[PBEsol+SOC] Cu2TiTe3, two-dimensional (2D) nanosheet: work function = 4.49 eV
[SG4] La4AsTe3 in R-3m, (10-10) surface, 5.1 Å film: work function = 2.94 eV